crystal & space group & system & functional & remark & quadrupolar coupling constant C$_{Q}$ for nitrogen-14 [MHz] & spin-up minus spin-down electron count in the atom's Voronoi cell [electrons] \\
\hline
wurtzite AlN & P63mc & Y on Al's site next to a vacancy of N, charge -1, spin 1, about Cs symmetry, nucleus: N with 4 Al at 1.91 to 1.95 Å and 1 Y at 2.89 Å, 2.89 Å from the atom with the most spin & r2SCAN on HSE06 geometries & the ground state is unsure & 0.40 & 0.059 \\